nickel monosilicide [Pnma, No. 62], W_Ni / PBEsol (remark: not checked against measurements) / relative formation energy of W (most stable site = 0) under extreme Ni-rich conditions, at which a native defect forms at no energy cost: 0.11 eV / relative formation energy of W (most stable site = 0) under extreme Si-rich conditions, at which a native defect forms at no energy cost: 0.00 eV / defect formation energy relative to the lowest-energy W site, with chemical potentials halfway between their extremes: 0.00 eV
Al3Ti [I4/mmm], W on Ti's site, D022 structure / r2SCAN (remark: not checked against measurements) / relative formation energy of W (most stable site = 0) under extreme Al-rich conditions, at which a native defect forms at no energy cost: 0.00 eV / relative formation energy of W (most stable site = 0) under extreme Ti-rich conditions, at which a native defect forms at no energy cost: 0.00 eV / defect formation energy relative to the lowest-energy W site, with chemical potentials halfway between their extremes: 0.00 eV
Ni₂Al₃ [P-3m1, No. 164], W_Al, Al 1a site / PBEsol (remark: not checked against measurements) / relative formation energy of W (most stable site = 0) under extreme Ni-rich conditions, at which a native defect forms at no energy cost: 1.17 eV / relative formation energy of W (most stable site = 0) under extreme Al-rich conditions, at which a native defect forms at no energy cost: 1.78 eV / defect formation energy relative to the lowest-energy W site, with chemical potentials halfway between their extremes: 1.47 eV
nickel disilicide [Fm-3m, No. 225], W_Ni / RPBE (remark: not checked against measurements; the real crystal may never be dilute in its defects; may not be converged with the cell's size) / relative formation energy of W (most stable site = 0) under extreme Ni-rich conditions, at which a native defect forms at no energy cost: 0.32 eV / relative formation energy of W (most stable site = 0) under extreme Si-rich conditions, at which a native defect forms at no energy cost: 0.00 eV / defect formation energy relative to the lowest-energy W site, with chemical potentials halfway between their extremes: 0.00 eV